compound, system, method, remark, result
*CH2CCHC → *CHCCHC + *H over Ir(111), -, harmonic transition-state theory on rev-vdW-DF2, this method missed its lab check on barriers, "decadic logarithm of the forward rate coefficient in s⁻¹ at 200 °C 4.0; decadic logarithm of the forward rate coefficient in s⁻¹ at 300 °C 5.7; decadic logarithm of the forward rate coefficient in s⁻¹ at 400 °C 6.8; 300 °C reverse rate constant per site at unit coverages, log10(k/s⁻¹) 5.9"
reaction AlCpCl* → AlCl* + (Cp)* on Al/Sc-terminated Al3Sc(111), -, harmonic transition-state theory on RPBE//rev-vdW-DF2, -, "decadic logarithm of the forward rate coefficient in s⁻¹ at 200 °C 8.8; decadic logarithm of the forward rate coefficient in s⁻¹ at 300 °C 9.4; decadic logarithm of the forward rate coefficient in s⁻¹ at 400 °C 9.8; 300 °C reverse rate constant per site at unit coverages, log10(k/s⁻¹) 3.6"
Ru(CH2CHCHCH2)(CO)3* dissociation into Ru(CH2CHCHCH2)(CO)2* and CO* on Ru(0001), -, harmonic transition-state theory on optB88-vdW//rev-vdW-DF2, the same calculation in rev-vdW-DF2 missed its lab check on barriers, "decadic logarithm of the forward rate coefficient in s⁻¹ at 200 °C 6.7; decadic logarithm of the forward rate coefficient in s⁻¹ at 300 °C 8.0; decadic logarithm of the forward rate coefficient in s⁻¹ at 400 °C 8.9; 300 °C reverse rate constant per site at unit coverages, log10(k/s⁻¹) 7.3; log10 of the reactive sticking coefficient at 300 °C 0.0"
reaction MoCp2* + O* → Mo(Cp)* + cyclo[CH(O)CHCHCHCH]* on Mo(321), -, harmonic transition-state theory on optB88-vdW//rev-vdW-DF2, "the same calculation in rev-vdW-DF2 missed its lab check on barriers; the barrier may be far too high, as the path may not begin at the reactant's lowest pose; only an estimate, as no saddle converged", "log10 of the site-normalized forward rate constant in s⁻¹ at unit coverages, 200 °C -14.6; log10 of the site-normalized forward rate constant in s⁻¹ at unit coverages, 300 °C -9.6; log10 of the site-normalized forward rate constant in s⁻¹ at unit coverages, 400 °C -6.1; 300 °C reverse rate constant per site at unit coverages, log10(k/s⁻¹) 3.5"
"SiCl2N(CH3)2* → SiClN(CH3)2* + Cl* step on the Si-terminated RhSi(011) slab (MnP prototype, axes b < a < c)", -, harmonic transition-state theory on rev-vdW-DF2, this method missed its lab check on barriers, "decadic logarithm of the forward rate coefficient in s⁻¹ at 200 °C 10.6; decadic logarithm of the forward rate coefficient in s⁻¹ at 300 °C 11.0; decadic logarithm of the forward rate coefficient in s⁻¹ at 400 °C 11.3; 300 °C reverse rate constant per site at unit coverages, log10(k/s⁻¹) 6.9"
the reaction AlClF* → AlF* + Cl* on Al/Rh-terminated RhAl(110), -, harmonic transition-state theory on rev-vdW-DF2, this method missed its lab check on barriers, "decadic logarithm of the forward rate coefficient in s⁻¹ at 200 °C 10.3; decadic logarithm of the forward rate coefficient in s⁻¹ at 300 °C 10.7; decadic logarithm of the forward rate coefficient in s⁻¹ at 400 °C 11.1; 300 °C reverse rate constant per site at unit coverages, log10(k/s⁻¹) 10.8"
reaction Rh(acac)(cod)* → Rh(cyclo[CH2CH2CHCHCH2CHCHCH])(acac)* + H* on Rh(111) precovered with 2.5 CH3 per nm², "1.57 nm² cell, acac: acetylacetonate, cod: 1,5-cyclooctadiene", harmonic transition-state theory on r²SCAN+rVV10//rev-vdW-DF2, "the same calculation in rev-vdW-DF2 missed its lab check on clean surfaces' barriers; the layer rearranges into a higher form than its reference, and a lower one may exist; the search may have missed a lower arrangement of the layer; the slab's lower magnetic state isn't used; may be too fast, as any rise to the separated fragments isn't counted", decadic logarithm of the forward rate coefficient in s⁻¹ at 200 °C 5.6; decadic logarithm of the forward rate coefficient in s⁻¹ at 300 °C 6.8; decadic logarithm of the forward rate coefficient in s⁻¹ at 400 °C 7.7
the reaction Ti(CH3C(CH2)CH3)(N(CH3)2)2Cl* → Ti(N(CH3)2)2Cl* + CH3C(CH2)CH3* on Al-terminated Al3Ti(110), -, harmonic transition-state theory on optB88-vdW//rev-vdW-DF2, the same calculation in rev-vdW-DF2 missed its lab check on barriers, "decadic logarithm of the forward rate coefficient in s⁻¹ at 200 °C 8.7; decadic logarithm of the forward rate coefficient in s⁻¹ at 300 °C 9.7; decadic logarithm of the forward rate coefficient in s⁻¹ at 400 °C 10.4; 300 °C reverse rate constant per site at unit coverages, log10(k/s⁻¹) 2.5"